Si replacing Al in the Mo(110) / a-Al₂O₃ / Mo(110) stack with 6.2 O atoms per nm² in excess, 2.9 Å from the outer electrode plane, interface 1, nearest neighbours 5 O, 8.9×10¹³ per cm² | HSE (remark: one site in one model; includes another atom's leaving its site; includes a wider rearrangement of the stack; a hybrid's energy for a metal is a doubtful reference; not checked against measurements) | formation energy at the electrode's Fermi level (against Si and fcc Al) 0.44 eV
gas-phase reaction InMe2(tBu) → InMe2 + tBu | PBE0-D3(BJ) | initial-state In-C bond length for the ligand that is lost 2.205 angstrom | total Wiberg-Mayer bond order to the dissociating ligand 0.76 | relaxed stretching force constant of the bond being broken 162 N/m | total Bader charge of the departing ligand in the reactant complex -0.39 e | unrelaxed electronic dissociation energy 245 kJ mol⁻¹